Simulation summary

r2SCAN + T-matrix and Boltzmann transport run on 4H-SiC, F at the C position, 4H polytype, off-center F on the hexagonal C site, charge state -1, free-carrier scattering neglected, defect concentration 1×10²⁰ cm⁻³, directionally averaged (remark: this method missed its lab check on dopants that give free carriers) finished: LTC at 300 K with the defect modelled solely by its mass difference ΔM = 416 W/(m K)
r2SCAN + T-matrix and Boltzmann transport run on AlN, C at the N position, q = -1, w/o free-carrier scattering, directional avg. (remark: this method missed its lab check on dopants that give free carriers; the defect's scattering is probably a little low; the change in the bonds probably reaches beyond the atoms calculated) finished: lattice thermal conductivity at 300 K for a defect concentration of 1 × 10¹⁷ cm⁻³ = 344 W/(m K), lattice thermal conductivity (LTC) with 1 × 10^18 defects/cm^3 at T = 300 K = 344 W/(m K), κ_L at 300 K with 1 × 10¹⁹ defects/cm³ = 339 W/(m K), lattice heat conductivity for 1 × 10²⁰ defects per cubic centimetre at 300 K = 303 W/(m K), lattice thermal conductivity at 300 K for a defect concentration of 1 × 10²¹ cm⁻³ = 186 W/(m K)
r2SCAN + T-matrix and Boltzmann transport run on β-Si3N4 in P63/m, Zn on Si's site, charge -2, no free-carrier scattering, 1e20 defects/cm³, averaged over directions (remark: this method missed its lab check on dopants that give free carriers; the defect's scattering is probably a little low; may not be converged in the phonon mesh; this method makes the pure crystal's conductivity far too high) finished: lattice thermal conductivity at 300 K with a boundary scattering length of 20 nm = 16.4 W/(m K), lattice thermal conductivity at 300 K with a boundary scattering length of 100 nm = 29.0 W/(m K), lattice thermal conductivity at 300 K with a boundary scattering length of 1000 nm = 47.4 W/(m K)
r2SCAN + T-matrix and Boltzmann transport run on cubic C in Fd-3m, Mg substitutional, charge state +1, 3 unpaired electrons, free-carrier scattering neglected, defect concentration 1 × 10²⁰ cm⁻³ (remark: this method missed its lab check on dopants that give free carriers; leaves out scattering by the defect's spin or reorientation) finished: LTC at 300 K with the defect modelled solely by its mass difference ΔM = 1210 W/(m K), κ_L (300 K, defect IFC perturbation only) = 649 W/(m K)
r2SCAN + T-matrix and Boltzmann transport run on zinc blende Ge0.5Si0.5, Br at the Ge position, ordered model, q = +1, n_def = 1×10²⁰ cm⁻³, without phonon-carrier scattering (remark: this method missed its lab check on dopants that give free carriers; rough, as its electronic state depends on the k-points; the real, disordered material conducts heat much less well; rough, as an atom is too loosely held to be harmonic) finished: LTC at 300 K with the defect modelled solely by its mass difference ΔM = 125 W/(m K), κ_L (300 K, defect IFC perturbation only) = 34.1 W/(m K)
PBEsol (partly with r2SCAN force constants) + T-matrix and Boltzmann transport run on MgO in Fm-3m, As on O's site, neutral, 1 unpaired electron, 1e20 defects/cm³ (remark: the same calculation in r2SCAN missed its lab check; leaves out scattering by the defect's spin or reorientation; sensitive to a small gap between the defect's levels) finished: LTC at 300 K with the defect modelled solely by its mass difference ΔM = 45.2 W/(m K), κ_L (300 K, defect IFC perturbation only) = 32.1 W/(m K)
PBEsol (partly with r2SCAN force constants) + T-matrix and Boltzmann transport run on alpha-Al2O3 in R-3c, S at the O position, defect conc. 1E20/cm³, charge 0 (remark: the same calculation in r2SCAN missed its lab check) finished: κ_L (⊥ c, 300 K) = 31.0 W/(m K), lattice thermal conductivity along the c axis at 300 K = 31.6 W/(m K)
HSE06 (partly with r2SCAN force constants) + T-matrix and Boltzmann transport run on rhombohedral ZnInGaO4 in R3m, As at the Ga position, ordered model, q = +2, n_def = 1×10²⁰ cm⁻³, without phonon-carrier scattering (remark: the same calculation in r2SCAN missed its lab check on dopants that give free carriers; the defect's scattering is probably a little low; the real, disordered material conducts heat much less well) finished: κ_L (⊥ c, 300 K) = 24.8 W/(m K), lattice thermal conductivity along the c axis at 300 K = 18.5 W/(m K)
PBEsol (partly with r2SCAN force constants) + T-matrix and Boltzmann transport run on zinc-blende GaAs in F-43m, C on Ga's site, charge +1, no free-carrier scattering, 1e20 defects/cm³ (remark: the same calculation in r2SCAN missed its lab check on dopants that give free carriers; the defect's scattering is probably a little low) finished: lattice thermal conductivity at 300 K with a boundary scattering length of 20 nm = 4.92 W/(m K), lattice thermal conductivity at 300 K with a boundary scattering length of 100 nm = 9.74 W/(m K), lattice thermal conductivity at 300 K with a boundary scattering length of 1000 nm = 17.9 W/(m K)
PBEsol (partly with r2SCAN force constants) + T-matrix and Boltzmann transport run on monoclinic Ga2O3, Se at the O position, 3-coordinated O site shared by two Ga octahedra, 1×10²⁰ uncharged defects per cm³, orientational average (remark: the same calculation in r2SCAN missed its lab check) finished: LTC at 300 K with the defect modelled solely by its mass difference ΔM = 15.8 W/(m K), κ_L (300 K, defect IFC perturbation only) = 15.2 W/(m K)
r2SCAN + T-matrix and Boltzmann transport run on Si, interstitial H atom, charge state +1, free-carrier scattering neglected, defect concentration 1 × 10²⁰ cm⁻³ (remark: this method missed its lab check on dopants that give free carriers; rough, as an atom is too loosely held to be harmonic) finished: lattice thermal conductivity at 300 K with a boundary scattering length of 20 nm = 15.5 W/(m K), lattice thermal conductivity at 300 K with a boundary scattering length of 100 nm = 34.8 W/(m K), lattice thermal conductivity at 300 K with a boundary scattering length of 1000 nm = 65.2 W/(m K)
r2SCAN + T-matrix and Boltzmann transport run on cubic BAs in F-43m, Sn at the As position, charge state -1, free-carrier scattering neglected, defect concentration 1 × 10²⁰ cm⁻³ (remark: this method missed its lab check on dopants that give free carriers) finished: LTC at 300 K with the defect modelled solely by its mass difference ΔM = 234 W/(m K), κ_L (300 K, defect IFC perturbation only) = 452 W/(m K)
HSE06 (partly with r2SCAN force constants) + T-matrix and Boltzmann transport run on ZnO, Ca at the Zn position, defect conc. 1E20/cm³, charge 0 (remark: the same calculation in r2SCAN missed its lab check) finished: κ_L (⊥ c, 300 K) = 44.8 W/(m K), lattice thermal conductivity along the c axis at 300 K = 43.0 W/(m K)